Relaxed structures from a DFT study of C on N's site at the threading mixed (a+c) dislocation in AlN (P63mc)

They can include metastable forms and reference structures, such as a clean host or a free molecule. Learned potentials proposed many of the starting structures, and made any amorphous part.

The defect in the dipole's cell (Al336CN335, charge +1), relaxed in r2SCAN:
672
Lattice="18.421 -18.8895 1.8583 18.7425 18.8895 -2.6399 0 0 9.9566" pbc="T T T"
N 16.711 11.735 -1.461
N 22.888 11.66 -1.548
Al 27.482 7.244 -1.414
N 19.828 11.696 -1.421
Al 25.933 9.862 -1.274
N 21.548 14.378 -1.275
N 15.343 14.49 -1.288
Al 13.504 9.93 -1.161
N 18.467 14.418 -1.229
Al 24.43 7.215 -1.084
Al 26.062 4.59 -1.047
Al 15.113 7.195 -1.005
Al 22.871 9.876 -1.002
Al 24.456 12.525 -1.022
N 20.378 17.096 -0.956
Al 18.261 7.207 -0.887
Al 21.366 7.201 -0.913
Al 16.66 9.909 -0.939
Al 19.787 9.892 -0.891
Al 15.163 12.641 -0.902
N 17.295 17.151 -0.917
Al 27.889 2.054 -0.759
Al 16.837 4.509 -0.803
Al 19.96 4.515 -0.773
Al 23.035 4.521 -0.845
Al 18.305 12.596 -0.783
Al 21.403 12.57 -0.819
Al 24.851 1.856 -0.676
Al 34.491 0.991 -0.602
Al 31.414 1.289 -0.623
Al 18.686 1.815 -0.584
Al 21.774 1.818 -0.607
Al 20.068 15.282 -0.56
Al 29.582 -0.431 -0.49
Al 16.983 15.33 -0.548
Al 23.594 -0.877 -0.391
Al 26.659 -0.783 -0.39
N 31.864 4.679 -0.309
Al 18.901 18.009 -0.244
Al 9.438 0.45 -0.072
Al 33.413 3.719 -0.078
Al 28.675 -3.35 -0.003
N 7.094 4.415 -0.014
Al 6.547 0.776 0.058
Al 3.489 0.865 0.074
Al 13.18 -3.683 0.23
N 28.966 4.661 0.321
N 8.838 7.104 0.295
Al 5.428 3.536 0.392
N 10.415 9.924 0.438
Al 30.421 -6.129 0.484
N 10.371 4.27 0.473
N 27.43 7.261 0.466
N 8.712 -4.664 0.628
Al 8.619 3.43 0.601
N 11.966 7.116 0.645
N 25.891 9.888 0.61
Al 11.766 -6.371 0.704
Al 30.536 3.915 0.726
Al 7.196 6.207 0.696
N 7.167 -7.271 0.787
N 26.049 4.565 0.834
N 24.409 7.215 0.803
N 13.522 9.946 0.755
Al 29.008 6.42 0.88
N 15.127 7.189 0.908
N 22.845 9.891 0.889
N 24.404 12.564 0.865
Al 10.254 -9.016 0.972
Al 10.269 -3.875 0.993
N 32.656 -1.533 1.003
N 13.68 4.407 0.959
N 23.046 4.507 1.047
Al 10.363 6.119 1.035
N 18.27 7.204 1.016
N 21.364 7.2 0.982
Al 27.466 9.018 1.036
N 16.665 9.918 0.967
N 19.776 9.904 1.009
N 15.162 12.66 1
N 27.949 1.966 1.126
N 16.858 4.49 1.105
N 19.978 4.502 1.127
N 18.283 12.618 1.12
N 21.366 12.598 1.077
Al 8.74 -6.412 1.198
N 5.812 -4.573 1.165
Al 32.373 -3.34 1.183
N 24.885 1.822 1.224
Al 11.94 8.965 1.184
N 34.509 1.039 1.306
N 31.448 1.385 1.274
N 12.504 1.607 1.326
N 15.612 1.758 1.31
N 18.71 1.796 1.319
N 21.801 1.798 1.294
Al 25.977 6.354 1.305
N 20.004 15.317 1.342
N 29.569 -0.504 1.378
Al 27.613 3.756 1.392
Al 13.558 6.251 1.412
Al 24.404 8.99 1.368
Al 13.534 11.768 1.352
N 16.902 15.349 1.355
N 7.787 -1.968 1.499
N 20.536 -0.912 1.526
N 23.622 -0.903 1.509
N 26.69 -0.84 1.502
Al 12.165 3.433 1.538
Al 22.927 6.306 1.542
Al 15.081 9.012 1.457
Al 22.906 11.654 1.541
N 4.715 -1.836 1.611
N 11.319 -1.334 1.63
N 14.357 -0.999 1.631
N 17.447 -0.923 1.563
Al 24.615 3.634 1.639
Al 16.717 6.307 1.594
Al 19.841 6.307 1.632
Al 18.225 9.004 1.584
Al 21.331 8.988 1.554
Al 16.702 11.711 1.61
N 22.32 -14.388 1.717
N 19.204 -14.339 1.737
Al 7.376 -3.749 1.726
N 19.254 -3.617 1.748
N 22.361 -3.62 1.724
Al 34.281 -0.778 1.679
Al 15.325 3.576 1.713
Al 21.552 3.608 1.749
Al 19.828 11.683 1.658
Al 15.272 14.435 1.744
N 18.842 18.047 1.655
N 25.508 -3.591 1.78
Al 31.32 -0.479 1.819
N 9.412 0.483 1.791
Al 18.455 3.608 1.771
N 33.385 3.793 1.792
Al 21.535 14.355 1.811
N 16.152 -14.266 1.896
N 20.933 -11.685 1.873
N 24.081 -11.733 1.927
N 22.554 -9.017 1.928
N 20.947 -6.317 1.869
N 24.077 -6.319 1.9
N 16.18 -3.637 1.86
N 28.759 -3.491 1.906
N 6.556 0.817 1.948
Al 23.384 0.918 1.932
Al 26.493 1.003 1.88
Al 29.607 1.45 1.947
Al 18.442 14.383 1.856
Al 18.834 -17.982 1.97
N 17.836 -11.643 1.974
N 19.434 -8.99 1.956
N 25.701 -9.021 2.044
N 17.848 -6.309 1.957
Al 4.386 -3.645 1.984
Al 14.131 0.829 2.006
N 3.507 0.894 1.972
Al 17.203 0.893 1.986
Al 20.291 0.903 1.969
N 16.344 -8.979 2.129
N 27.231 -6.256 2.065
N 13.154 -3.76 2.097
Al 33.051 2.013 2.065
Al 20.356 17.069 2.121
Al 20.729 -15.297 2.224
N 14.767 -11.607 2.246
N 14.781 -6.341 2.181
Al 19.026 -1.805 2.202
Al 22.113 -1.801 2.174
Al 25.208 -1.758 2.182
Al 28.324 -1.621 2.178
Al 11.172 0.518 2.175
Al 17.284 17.112 2.16
Al 17.662 -15.256 2.31
Al 15.953 -1.827 2.278
Al 9.484 -1.492 2.333
Al 6.337 -1.019 2.282
Al 3.235 -0.926 2.347
N 5.452 3.571 2.3
Al 22.474 -12.617 2.425
N 13.267 -8.971 2.445
N 30.427 -6.097 2.42
Al 17.746 -4.507 2.448
Al 20.824 -4.507 2.368
Al 23.949 -4.497 2.382
Al 12.901 -1.97 2.391
Al 19.374 -12.579 2.455
Al 20.986 -9.901 2.509
Al 24.108 -9.929 2.547
Al 19.41 -7.198 2.519
Al 22.512 -7.21 2.484
Al 27.148 -4.41 2.49
N 8.637 3.437 2.493
N 30.401 3.707 2.493
Al 16.319 -12.53 2.645
Al 17.902 -9.876 2.617
Al 25.653 -7.192 2.579
N 11.714 -6.341 2.583
Al 14.721 -4.551 2.649
N 7.224 6.225 2.606
N 11.723 -11.592 2.663
Al 27.248 -9.946 2.735
Al 16.347 -7.201 2.689
Al 8.191 1.591 2.651
Al 5.108 1.741 2.663
Al 2.027 1.801 2.675
Al 28.805 -7.116 2.814
N 10.141 -3.658 2.765
Al 31.954 4.611 2.808
N 28.953 6.373 2.76
Al 14.84 -9.851 2.877
N 10.203 -8.992 2.853
N 27.42 8.989 2.919
Al 13.294 -12.474 3.034
Al 13.296 -7.205 3.006
N 32.184 -3.441 3.032
Al 7.098 4.373 3.048
N 10.418 6.122 2.957
N 8.684 -6.359 3.077
Al 11.702 -4.551 3.098
Al 30.461 -4.297 3.082
N 11.972 8.955 3.101
N 25.926 6.317 3.192
Al 11.787 -9.846 3.261
N 27.52 3.672 3.258
N 13.584 6.238 3.323
N 24.367 8.972 3.257
N 13.541 11.773 3.268
Al 10.26 -7.243 3.446
N 12.141 3.446 3.429
Al 29.076 4.635 3.438
N 22.888 6.281 3.436
Al 8.806 7.082 3.354
N 15.094 9.013 3.368
N 21.31 8.983 3.45
N 22.885 11.66 3.431
N 24.553 3.59 3.53
N 16.712 6.296 3.499
N 19.816 6.291 3.532
N 18.219 9.008 3.487
Al 10.374 9.895 3.497
N 16.702 11.737 3.516
N 7.274 -3.663 3.592
N 34.217 -0.773 3.573
N 15.302 3.557 3.619
N 21.506 3.576 3.647
Al 10.413 4.288 3.557
Al 27.48 7.247 3.565
N 19.822 11.699 3.557
Al 8.83 -4.622 3.746
N 31.306 -0.545 3.694
N 18.421 3.584 3.675
Al 11.946 7.114 3.705
Al 25.931 9.863 3.705
N 21.539 14.379 3.706
N 15.235 14.491 3.672
N 23.338 0.877 3.834
N 26.446 0.949 3.783
N 29.556 1.334 3.834
Al 13.498 9.921 3.82
N 18.437 14.417 3.759
N 18.851 -17.951 3.872
Al 7.214 -7.252 3.885
N 4.313 -3.599 3.877
N 14.104 0.795 3.901
N 17.168 0.86 3.885
N 20.248 0.869 3.87
N 33.031 2.05 3.944
Al 26.063 4.587 3.932
Al 24.429 7.214 3.894
Al 13.656 4.445 4.02
Al 15.112 7.193 3.974
Al 16.656 9.909 4.039
Al 22.87 9.876 3.976
Al 24.454 12.525 3.957
N 20.37 17.095 4.023
N 20.746 -15.271 4.127
N 18.985 -1.838 4.101
N 22.075 -1.835 4.075
N 25.173 -1.802 4.083
N 28.272 -1.705 4.077
Al 32.638 -1.671 4.063
N 11.152 0.55 4.05
Al 23.036 4.521 4.133
Al 18.261 7.208 4.091
Al 21.366 7.202 4.065
Al 19.785 9.893 4.088
Al 15.136 12.633 4.062
N 17.28 17.139 4.06
N 17.666 -15.225 4.206
N 15.911 -1.866 4.174
N 9.425 -1.384 4.236
N 6.275 -0.965 4.185
N 3.174 -0.881 4.248
Al 27.902 2.038 4.221
Al 16.837 4.509 4.176
Al 19.96 4.515 4.205
Al 18.295 12.594 4.2
Al 21.399 12.571 4.16
N 22.487 -12.594 4.328
Al 5.826 -4.596 4.263
N 17.703 -4.535 4.342
N 20.793 -4.529 4.269
N 23.926 -4.52 4.288
N 12.881 -2.024 4.271
Al 24.853 1.853 4.301
N 19.372 -12.56 4.352
N 20.981 -9.893 4.409
N 19.385 -7.207 4.416
N 22.504 -7.217 4.388
N 27.122 -4.443 4.412
Al 34.494 0.983 4.379
Al 31.422 1.237 4.363
Al 12.504 1.67 4.397
Al 15.594 1.787 4.384
Al 18.686 1.815 4.394
Al 21.774 1.817 4.371
Al 16.919 15.323 4.418
Al 20.051 15.282 4.418
N 16.301 -12.508 4.531
N 17.881 -9.87 4.51
N 24.119 -9.923 4.455
N 25.662 -7.205 4.492
N 14.659 -4.587 4.534
Al 29.576 -0.482 4.488
N 8.137 1.656 4.542
Al 17.377 -17.032 4.603
N 16.304 -7.215 4.578
Al 7.735 -2.043 4.598
Al 17.428 -0.898 4.641
Al 20.51 -0.892 4.602
Al 23.591 -0.878 4.587
Al 26.661 -0.8 4.578
N 1.977 1.842 4.575
N 5.063 1.788 4.562
N 27.274 -9.957 4.651
N 28.829 -7.147 4.732
Al 4.687 -1.869 4.689
Al 11.29 -1.215 4.726
Al 14.342 -0.957 4.707
N 31.874 4.687 4.671
Al 18.888 18.004 4.736
Al 19.245 -14.369 4.82
Al 22.344 -14.417 4.79
N 14.8 -9.859 4.763
Al 19.235 -3.599 4.827
Al 22.328 -3.6 4.796
Al 25.451 -3.564 4.836
N 13.245 -12.5 4.912
N 13.239 -7.233 4.891
Al 20.935 -6.304 4.946
Al 16.177 -3.61 4.945
Al 9.438 0.45 4.907
Al 33.413 3.71 4.897
Al 16.213 -14.302 4.99
Al 20.948 -11.698 4.952
Al 24.075 -11.749 4.996
Al 19.443 -8.988 5.038
Al 22.545 -9.017 5.002
Al 17.851 -6.296 5.041
Al 24.049 -6.306 4.973
N 11.617 -4.631 4.967
N 30.362 -4.305 5.001
Al 28.601 -3.437 5.046
Al 6.547 0.776 5.037
N 7.093 4.413 4.964
Al 17.872 -11.655 5.062
N 11.739 -9.872 5.143
Al 25.675 -9.029 5.109
Al 27.188 -6.249 5.125
Al 3.49 0.865 5.053
Al 16.371 -8.976 5.217
Al 13.179 -3.683 5.209
Al 14.822 -11.626 5.339
N 10.201 -7.274 5.325
Al 14.801 -6.32 5.275
N 28.961 4.67 5.297
N 8.835 7.098 5.273
Al 5.428 3.535 5.371
N 27.429 7.264 5.445
N 10.398 9.905 5.418
Al 13.311 -8.98 5.54
Al 30.34 -6.202 5.48
N 10.371 4.268 5.451
N 8.711 -4.663 5.607
Al 8.618 3.429 5.579
N 11.965 7.113 5.624
N 25.89 9.889 5.589
Al 11.765 -6.37 5.683
Al 30.536 3.933 5.688
Al 7.194 6.204 5.675
N 13.517 9.943 5.736
Al 11.783 -11.616 5.761
N 7.165 -7.27 5.766
N 26.047 4.567 5.811
N 24.408 7.216 5.781
N 24.403 12.564 5.844
N 13.68 4.407 5.937
Al 29.008 6.425 5.861
N 15.126 7.188 5.887
N 16.664 9.915 5.945
N 22.844 9.892 5.868
Al 10.252 -9.014 5.95
Al 10.268 -3.875 5.972
N 32.594 -1.694 6.013
N 23.045 4.508 6.025
Al 10.361 6.117 6.013
N 18.269 7.203 5.994
N 21.363 7.201 5.96
Al 27.465 9.02 6.015
N 19.775 9.904 5.987
N 15.156 12.649 5.966
N 5.808 -4.572 6.144
Al 32.088 -3.506 6.092
N 27.954 1.967 6.103
N 16.857 4.49 6.084
N 19.977 4.502 6.105
N 18.277 12.616 6.101
N 21.364 12.598 6.056
Al 8.739 -6.411 6.177
N 24.882 1.826 6.201
Al 11.936 8.961 6.162
N 34.496 1.007 6.28
N 31.457 1.337 6.251
N 12.504 1.606 6.304
N 15.611 1.757 6.288
N 18.709 1.796 6.297
N 21.8 1.799 6.272
Al 25.976 6.355 6.283
Al 24.404 8.991 6.346
Al 13.515 11.775 6.32
N 16.868 15.347 6.32
N 19.996 15.317 6.318
N 29.547 -0.526 6.355
Al 27.613 3.758 6.366
Al 13.557 6.25 6.391
Al 15.078 9.013 6.435
N 17.325 -16.997 6.5
N 7.786 -1.967 6.477
N 17.446 -0.923 6.542
N 20.532 -0.911 6.504
N 23.612 -0.9 6.486
N 26.666 -0.83 6.471
Al 12.164 3.432 6.517
Al 22.926 6.307 6.52
Al 21.33 8.989 6.532
Al 22.904 11.655 6.52
N 4.712 -1.836 6.59
N 11.319 -1.333 6.609
N 14.356 -0.999 6.609
Al 34.246 -0.822 6.648
Al 24.614 3.636 6.617
Al 16.716 6.307 6.572
Al 19.84 6.307 6.611
Al 18.224 9.004 6.562
Al 16.695 11.707 6.585
Al 19.825 11.684 6.636
N 18.834 18.043 6.633
N 22.32 -14.388 6.695
N 19.204 -14.339 6.716
Al 7.373 -3.748 6.705
N 19.25 -3.617 6.727
N 22.348 -3.619 6.701
N 25.464 -3.59 6.748
Al 15.325 3.576 6.691
Al 18.454 3.608 6.75
Al 21.551 3.609 6.727
N 20.944 -6.317 6.847
N 16.178 -3.637 6.838
Al 31.297 -0.526 6.801
N 9.412 0.484 6.769
N 33.387 3.776 6.765
Al 15.253 14.414 6.757
Al 18.426 14.388 6.822
Al 21.53 14.356 6.787
N 16.152 -14.269 6.875
N 20.933 -11.686 6.852
N 24.08 -11.735 6.906
N 19.433 -8.991 6.935
N 22.552 -9.019 6.907
N 17.846 -6.309 6.936
N 24.067 -6.32 6.88
N 28.571 -3.46 6.942
N 6.555 0.817 6.927
Al 20.289 0.904 6.947
Al 23.381 0.92 6.91
Al 26.488 1.01 6.852
Al 29.617 1.454 6.923
Al 18.837 -17.982 6.951
N 17.836 -11.643 6.953
N 25.695 -9.027 7.021
N 27.209 -6.26 7.041
Al 4.38 -3.645 6.963
Al 14.131 0.829 6.984
N 3.505 0.893 6.951
Al 17.203 0.893 6.964
Al 33.049 1.993 7.039
N 16.344 -8.979 7.107
N 13.153 -3.76 7.076
Al 17.264 17.115 7.133
Al 20.35 17.069 7.098
Al 20.73 -15.298 7.203
N 14.769 -11.605 7.223
N 14.78 -6.341 7.159
Al 19.023 -1.805 7.181
Al 22.106 -1.8 7.153
Al 25.192 -1.756 7.157
Al 28.274 -1.589 7.17
Al 11.172 0.519 7.153
Al 17.663 -15.257 7.29
Al 20.817 -4.507 7.348
Al 15.951 -1.827 7.256
Al 9.483 -1.491 7.311
Al 6.334 -1.019 7.261
Al 3.23 -0.927 7.326
N 5.452 3.572 7.278
Al 19.374 -12.58 7.434
Al 22.473 -12.618 7.404
N 13.268 -8.97 7.423
N 30.348 -6.186 7.386
Al 17.744 -4.507 7.427
Al 23.925 -4.497 7.362
Al 12.901 -1.97 7.37
Al 20.984 -9.902 7.487
Al 24.104 -9.932 7.526
Al 19.407 -7.199 7.498
Al 22.507 -7.212 7.463
Al 27.044 -4.422 7.493
N 8.637 3.438 7.472
N 30.407 3.695 7.451
Al 16.319 -12.532 7.623
N 11.725 -11.591 7.642
Al 17.902 -9.877 7.596
Al 25.64 -7.201 7.557
N 11.714 -6.341 7.562
Al 14.72 -4.551 7.628
Al 8.19 1.591 7.629
Al 5.106 1.741 7.641
N 7.226 6.228 7.585
Al 27.239 -9.957 7.716
Al 16.346 -7.201 7.667
Al 30.115 -4.342 7.704
N 10.141 -3.658 7.744
Al 2.024 1.799 7.653
N 28.957 6.368 7.74
N 10.203 -8.991 7.831
Al 28.768 -7.154 7.812
Al 31.958 4.598 7.781
Al 14.841 -9.85 7.855
N 10.419 6.125 7.936
N 27.421 8.988 7.898
Al 13.298 -12.47 8.013
Al 13.296 -7.205 7.985
Al 7.099 4.375 8.027
N 8.684 -6.359 8.056
Al 11.702 -4.551 8.077
N 11.977 8.963 8.079
Al 11.787 -9.845 8.239
N 27.518 3.682 8.231
N 25.926 6.319 8.169
N 24.367 8.972 8.235
N 13.568 11.79 8.242
C 31.888 -3.491 8.336
N 13.584 6.24 8.301
Al 8.81 7.088 8.335
N 15.097 9.015 8.346
Al 10.26 -7.242 8.424
N 12.141 3.447 8.407
Al 29.085 4.626 8.415
N 22.888 6.281 8.414
N 21.311 8.982 8.428
N 34.207 -0.763 8.536
N 24.553 3.593 8.509
Al 10.414 4.29 8.535
N 16.712 6.296 8.478
N 19.817 6.291 8.51
N 18.221 9.006 8.465
Al 10.39 9.912 8.485
N 7.273 -3.663 8.571
N 15.302 3.558 8.598
N 21.506 3.577 8.626
Al 8.829 -4.622 8.724
N 31.293 -0.461 8.663
N 18.421 3.584 8.653
Al 11.948 7.118 8.684
N 20.249 0.869 8.848
N 23.337 0.878 8.812
N 26.441 0.958 8.757
N 29.546 1.379 8.813
N 18.848 -17.957 8.851
Al 7.213 -7.252 8.863
N 4.31 -3.599 8.855
N 14.104 0.796 8.88
N 17.168 0.86 8.863
N 33.038 2.067 8.923
N 11.152 0.551 9.029
Al 13.656 4.446 8.998
N 20.745 -15.272 9.105
N 18.986 -1.838 9.08
N 22.078 -1.834 9.054
N 25.181 -1.796 9.061
N 28.276 -1.644 9.059
Al 32.598 -1.585 9.073
N 17.664 -15.233 9.185
Al 5.824 -4.595 9.241
N 20.797 -4.529 9.248
N 12.881 -2.024 9.249
N 15.912 -1.866 9.153
N 9.424 -1.383 9.214
N 6.274 -0.965 9.164
N 3.17 -0.882 9.226
N 19.372 -12.562 9.33
N 22.488 -12.593 9.307
N 17.705 -4.535 9.321
N 23.941 -4.514 9.272
N 20.982 -9.893 9.387
N 24.123 -9.919 9.435
N 19.387 -7.207 9.395
N 22.509 -7.215 9.368
N 27.157 -4.42 9.408
Al 12.504 1.67 9.375
Al 15.594 1.787 9.362
N 16.3 -12.513 9.509
N 17.881 -9.871 9.488
N 25.678 -7.194 9.472
N 14.66 -4.587 9.512
N 8.137 1.656 9.52
N 5.062 1.789 9.54
Al 17.368 -17.044 9.578
N 27.283 -9.946 9.634
N 16.305 -7.216 9.557
N 30.615 -4.127 9.628
Al 7.734 -2.043 9.576
Al 17.429 -0.899 9.619
Al 20.512 -0.892 9.581
N 1.976 1.841 9.552
N 14.801 -9.862 9.742
N 28.862 -7.104 9.736
Al 4.684 -1.868 9.667
Al 11.29 -1.214 9.704
Al 14.342 -0.957 9.685
Al 19.243 -14.372 9.798
Al 22.344 -14.417 9.769
Al 19.238 -3.599 9.806
Al 22.334 -3.599 9.777
Al 25.467 -3.552 9.833
N 13.248 -12.507 9.892
Al 20.948 -11.698 9.93
N 13.24 -7.234 9.869
Al 20.938 -6.304 9.925
N 11.619 -4.632 9.945
Al 16.178 -3.61 9.923
Al 16.211 -14.309 9.966
Al 17.871 -11.657 10.039
Al 24.077 -11.746 9.975
Al 19.444 -8.988 10.016
Al 22.548 -9.015 9.981
Al 17.852 -6.296 10.019
Al 24.057 -6.303 9.952
N 11.74 -9.874 10.121
Al 25.681 -9.022 10.091
Al 27.206 -6.23 10.117
Al 16.371 -8.977 10.196
Al 14.822 -11.63 10.318
N 10.203 -7.275 10.304
Al 14.801 -6.32 10.254
Al 13.311 -8.982 10.518
Al 11.786 -11.62 10.74
N 17.324 -16.996 11.475
